Computed values

crystal & symmetry & method & result \\
\hline
monoclinic Li3 Pa1 Pu2 S6 & C2/m & r2SCAN meta-GGA & Bader partial charge averaged over Li sites 0.91 e; Bader partial charge averaged over Pa sites 2.16 e; Bader partial charge averaged over Pu sites 1.67 e; Bader partial charge averaged over S sites -1.37 e \\
orthorhombic Au2 Sn1 Sr1 & Pnma & r2SCAN meta-GGA & V$_{zz}$(Sr) -2.38 ×10²¹ V/m²; strontium electric field gradient (EFG) asymmetry parameter 0.84; absolute value of eQV_zz/h at the strontium nucleus 17.5 MHz; max. NQR freq. (Sr) 2.75 MHz; V$_{zz}$(Sn) 7.78 ×10²¹ V/m²; tin electric field gradient (EFG) asymmetry parameter 0.63 \\
orthorhombic Ca2 Ga4 Ni3 & Fmmm & r2SCAN meta-GGA & DOS at E$_{F}$ 0.50 per eV per atom \\
Ca2Mg3Au2Al & Cm & r2SCAN meta-GGA & heat of formation -0.54 eV atom⁻¹ \\
tetragonal Cu1 Ga3 La2 Rh4 & P$\bar{4}$m2 & r2SCAN meta-GGA & interband ε$_{2}$ at 0.5 eV 73; interband ε$_{2}$ at 0.75 eV 42; interband ε$_{2}$ at 1 eV 35; interband ε$_{2}$ at 1.25 eV 33; interband ε$_{2}$ at 1.5 eV 27; interband ε$_{2}$ at 2 eV 24 \\
cubic Be4 Co1 Ga1 & F$\bar{4}$3m & HSE06 hybrid DFT & calculated bandgap energy 0.11 eV \\
monoclinic C$_{10}$H$_{16}$N$_{2}$O$_{3}$S$_{4}$ & C2/c & r2SCAN+rVV10 & energy separation ΔE to the next valence band 0.00 eV \\
monoclinic F7 K3 W1 & Cm & r2SCAN+U & K 3p orbital occupancy per atom 6.0; mean energy of the filled potassium 3p states measured from the valence band edge -12.67 eV; W 5d orbital occupancy per atom 3.3; mean energy of the filled tungsten 5d states measured from the valence band edge -3.79 eV; F 2p orbital occupancy per atom 5.6; mean energy of the filled fluorine 2p states measured from the valence band edge -4.55 eV \\
Li3Cu3MnO8 & R-3m & r2SCAN+U & Bader partial charge averaged over Li sites 0.91 e; Bader partial charge averaged over Cu sites 1.41 e; Bader partial charge averaged over Mn sites 1.98 e; Bader partial charge averaged over O sites -1.11 e \\
rhombohedral Ga1 La2 Pd6 & R$\bar{3}$m & r2SCAN meta-GGA & absorption cross section per unit volume of a small sphere in water from 400 to 700 nm 14 μm²/μm³; absorption cross section per unit volume of a small sphere in water from 700 to 1350 nm 6.3 μm²/μm³ \\
rhombohedral Ga1 Mg1 Pd4 Sc2 & R$\bar{3}$m & r2SCAN meta-GGA & bulk modulus B 125 GPa \\
triclinic Ce2 O10 U3 & P$\bar{1}$ & r2SCAN+U & first-neighbor distance r(U–O) 2.20 angstrom; first-neighbor distance r(Ce–O) 2.36 angstrom \\
tetragonal Ag1 Cu2 S4 Sb1 & I$\bar{4}$2m & r2SCAN meta-GGA & Sb 5p orbital occupancy per atom 2.5; S 3p orbital occupancy per atom 4.8; occupied S 3p band center relative to the Fermi level -4.15 eV \\
SrFe(SeO4)2 & P-1 & r2SCAN+U & Fe local moment 3.51 μ_B \\
monoclinic Ag1 Ca2 Pd2 & C2/c & r2SCAN meta-GGA & plasma frequency 4.03 eV; rms Fermi velocity ⟨v_F²⟩^(1/2) 6.85 ×10⁵ m/s; ρλ 21.4 ×10⁻¹⁶ Ω m²; lowest free-carrier plasma energy 3.62 eV; ħω_p (max) 4.39 eV; ρ$_{0λ}$ along the best axis 18.3 ×10⁻¹⁶ Ω m² \\
cubic Co1 Mn1 Pt1 Ti1 & F$\bar{4}$3m & r2SCAN meta-GGA & heat of formation -0.62 eV atom⁻¹ \\
tetragonal O6 Rh1 Ru1 Sn1 & P4$_{2}$nm & r2SCAN meta-GGA & volume scaling exponent of the magnetic moment 1.51; bulk modulus under hydrostatic loading 237 GPa \\
orthorhombic Au1 Sn3 Ti12 & Pmmm & r2SCAN meta-GGA & magnetisation μ$_{0M}$ 0.13 T; degree of spin polarisation at the Fermi energy 17 % \\
tetragonal Al1 O16 Rh3 Sr8 & I$\bar{4}$2m & HSE06 hybrid DFT & calculated bandgap energy 0.00 eV \\
tetragonal Cu1 Ir1 N1 Sr2 & P4/mmm & r2SCAN meta-GGA & plasma frequency 4.71 eV; rms Fermi velocity ⟨v_F²⟩^(1/2) 7.00 ×10⁵ m/s; ρλ 16.3 ×10⁻¹⁶ Ω m²; lowest free-carrier plasma energy 3.23 eV; ħω_p (max) 6.76 eV; ρ$_{0λ}$ along the best axis 8.77 ×10⁻¹⁶ Ω m² \\
Ti5FeIr4 & P4/mmm & r2SCAN meta-GGA & bulk modulus under hydrostatic loading 211 GPa \\
monoclinic C$_{14}$H$_{14}$CoN$_{8}$O$_{2}$ & P2$_{1}$/c & r2SCAN+rVV10 & maximum integrated spin magnetization within an atomic sphere 2.47 μ_B; average spin splitting in the highest 1 eV of occupied states 0.021 eV; mean spin-splitting energy over the first 1 eV of the unoccupied bands 0.023 eV; altermagnetic stabilisation energy, min E$_{other}$ − min E$_{AM}$ 0.0 meV per magnetic atom \\
rhombohedral Ga1 Rh3 Sr2 & R$\bar{3}$m & r2SCAN meta-GGA & heat of formation -0.49 eV atom⁻¹ \\
Bi3CrO7 & C2221 & r2SCAN+U & magnetization M 0.00 μ_B/atom \\